ωB97M-V/SMD//B3LYP-D4 with no outer waters gives aqueous-phase [Ge(C$_4$H$_5$O$_5$)(OH)$_3$] (tetrahedral, singlet, ligand bound by 1 alcohol O, protonated at carboxyl O ×2; ligand, in any protonation state: L-malate) a Ge IAO atomic charge of 1.75 e, an intrinsic atomic orbital charge on the L-malate ligand of -0.35 e, a mean partial charge per coordinated hydroxide in the intrinsic atomic orbital basis of -0.47 e and an intrinsic atomic orbital (IAO) charge of the most positive hydrogen of 0.440 e.